Calculated properties

HSE gives the InSbS<sub>3</sub>(001) surface (Pnma) (top layer S, then Sb, from the bulk band edges) an E<sub>vac</sub> − E<sub>VBM</sub> of 6.49 eV.